Computed values

Compound, System, Method, Remark, Result
In-Ga-O in the amorphous phase (In:Ga at. ratio 2:1), "In atom (bonded to 5 O; 3.98 Å from the defect) at an O vacancy (charge 0; the missing O was bonded to 2 In and 1 Ga; nearest metals Ga at 1.5 Å, In at 1.9 Å, In at 2.4 Å, In at 3.2 Å and Ga at 3.3 Å)", LAK on r2SCAN geometries, "such values missed their lab check, which had only other elements; a learned potential made the glass; the sign means little, as η is near 1", quadrupole coupling C_Q of ¹¹⁵In 300 MHz
In-Ga-O in the amorphous phase (In:Ga at. ratio 3:1), "In atom (bonded to 5 O; 3.73 Å from the defect) at interstitial H (charge -1; as a hydroxyl; nearest metals In at 2.3 Å, In at 2.4 Å, In at 2.7 Å, In at 2.9 Å and In at 2.9 Å)", LAK on r2SCAN geometries, "such values missed their lab check, which had only other elements; a learned potential made the glass; metals trap two of the electrons, and in HSE06 such forms are almost never as stable as charge +1", quadrupole coupling C_Q of ¹¹⁵In 284 MHz
amorphous indium gallium zinc oxide with an atomic ratio of In:Ga:Zn = 3:2:1, "In atom (bonded to 4 O at 2.04 to 2.08 Å), sample 7, generated by quenching, no defect introduced", r2SCAN with semicore states, "such values missed their lab check, which had only other elements; a learned potential made the glass", quadrupole coupling C_Q of ¹¹⁵In -175 MHz
amorphous indium gallium zinc oxide with an atomic ratio of In:Ga:Zn = 4:1:1, "In atom (bonded to 6 O at 2.11 to 2.32 Å), sample 7, generated by quenching, no defect introduced", r2SCAN with semicore states, "such values missed their lab check, which had only other elements; a learned potential made the glass", quadrupole coupling C_Q of ¹¹⁵In 146 MHz
In-Zn-O in the amorphous phase (In:Zn at. ratio 2:1), "In atom (bonded to 6 O; 3.69 Å from the defect) at an O vacancy with one H 3.1 Å away (charge -1; as H on metal; the missing O was bonded to 3 In; the metals nearest to the vacant site are In at 1.5 Å, In at 2.1 Å, In at 2.4 Å, Zn at 2.4 Å and In at 3.6 Å)", HSE06 on r2SCAN geometries, "such values missed their lab check, which had only other elements; a learned potential made the glass; it may ionize in a larger cell; metals trap two of the electrons, and in HSE06 such forms are almost never as stable as charge +1; includes a lasting rearrangement of the glass", quadrupole coupling C_Q of ¹¹⁵In 206 MHz
In-Zn-O in the amorphous phase (In:Zn at. ratio 1:1), "In atom (with a share of the trapped electrons; neighbours O at 2.08, 2.12, 2.47 and 2.56 Å; nearest metal Zn at 2.54 Å; 1.86 Å from the defect) at an O vacancy holding one H (charge -1; as H on metal; the missing O was bonded to 1 In and 2 Zn; nearest metals Zn at 1.7 Å, In at 1.9 Å, Zn at 2.0 Å, Zn at 3.1 Å and Zn at 3.4 Å)", HSE06 on r2SCAN geometries, "such values missed their lab check, which had only other elements; a learned potential made the glass; it may ionize in a larger cell; metals trap two of the electrons, and in HSE06 such forms are almost never as stable as charge +1", quadrupole coupling C_Q of ¹¹⁵In -475 MHz; field-gradient asymmetry η 0.75
In-Ga-O in the amorphous phase (In:Ga at. ratio 1:1), "In atom (bonded to 5 O; 3.45 Å from the defect) at an O vacancy holding one H (charge +1; as H on metal; the missing O was bonded to 1 In and 2 Ga; nearest metals Ga at 1.9 Å, Ga at 1.9 Å, In at 2.4 Å, In at 3.4 Å and Ga at 3.5 Å)", LAK on r2SCAN geometries, "such values missed their lab check, which had only other elements; a learned potential made the glass", quadrupole coupling C_Q of ¹¹⁵In 153 MHz
amorphous indium gallium zinc oxide with an atomic ratio of In:Ga:Zn = 1:2:1, "In atom (bonded to 5 O; 2.63 Å from the defect) at interstitial H (charge -1; as a hydroxyl; nearest metals In at 2.6 Å, In at 2.6 Å, Ga at 2.7 Å, Ga at 2.8 Å and Ga at 3.0 Å)", DFT (r2SCAN), "such values missed their lab check, which had only other elements; a learned potential made the glass; metals trap two of the electrons, and in HSE06 such forms are almost never as stable as charge +1; includes a lasting rearrangement of the glass", quadrupole coupling C_Q of ¹¹⁵In 367 MHz; field-gradient asymmetry η 0.49
amorphous indium gallium zinc oxide with an atomic ratio of In:Ga:Zn = 3:1:1, "In atom (bonded to 6 O; 3.71 Å from the defect) at an O vacancy holding one H (charge +1; as H on metal; the missing O was bonded to 4 In; nearest metals In at 2.1 Å, In at 2.2 Å, In at 2.6 Å, In at 2.6 Å and In at 3.7 Å)", HSE06 on r2SCAN geometries, "such values missed their lab check, which had only other elements; a learned potential made the glass; the sign means little, as η is near 1", quadrupole coupling C_Q of ¹¹⁵In 192 MHz
amorphous indium gallium zinc oxide with an atomic ratio of In:Ga:Zn = 2:1:2, "In atom (with a share of the trapped electrons; neighbours O at 2.22, 2.26, 2.32 and 2.35 Å; nearest metal Zn at 2.97 Å; 1.72 Å from the defect) at an O vacancy (charge 0; the missing O was bonded to 3 In and 1 Zn; nearest metals In at 1.7 Å, Zn at 1.8 Å, In at 2.1 Å, In at 2.6 Å and Zn at 3.5 Å)", DFT (r2SCAN), "such values missed their lab check, which had only other elements; a learned potential made the glass", quadrupole coupling C_Q of ¹¹⁵In -176 MHz; field-gradient asymmetry η 0.66
In-Zn-O in the amorphous phase (In:Zn at. ratio 1:5), "In atom (bonded to 6 O; 3.91 Å from the defect) at interstitial H (charge -1; as H on metal; nearest metals Zn at 1.7 Å, Zn at 1.7 Å, Zn at 2.9 Å, Zn at 3.1 Å and Zn at 3.2 Å)", HSE06 on r2SCAN geometries, "such values missed their lab check, which had only other elements; a learned potential made the glass; usually not the lowest form at this charge", quadrupole coupling C_Q of ¹¹⁵In 147 MHz
"a-InGaZnO4 (low density, 5.53 g/cc)", "In atom (bonded to 5 O; 3.87 Å from the defect) at an O vacancy with one H 2.2 Å away (charge -1; as H on metal; the missing O was bonded to 2 In and 1 Ga; the metals nearest to the vacant site are In at 1.4 Å, In at 1.9 Å, Ga at 2.9 Å, Zn at 3.0 Å and Ga at 3.1 Å)", HSE06 on r2SCAN geometries, "such values missed their lab check, which had only other elements; a learned potential made the glass; it may ionize in a larger cell; metals trap two of the electrons, and in HSE06 such forms are almost never as stable as charge +1", quadrupole coupling C_Q of ¹¹⁵In -264 MHz